compound; case; functional; breaking C-H bond distance at the TS [Å]; ν‡ (magnitude of the imaginary frequency, fixed slab) [cm-1]; Q_ads^TS (Bader, net) [e]; change in forward activation energy on including zero-point energy [eV]
reaction Mo(PhMe)2* → Mo(cyclo[C(CH2)CHCHCHCHCH])(PhMe)* + H* on Mo(110) precovered with 9.1 CO per nm²; surface cell area 1.75 nm²; rev-vdW-DF2; 1.53; 902; -0.16; -0.14
reaction Ir(MeCp)(cod)* → Ir(cyclo[C(CH2)CHCHCHCH])(cod)* + H* on Ir(211) precovered with 1.1 (MeCp) per nm²; 1.82 nm² cell, cod: 1,5-cyclooctadiene; rev-vdW-DF2; 1.44; 766; -0.36; -0.16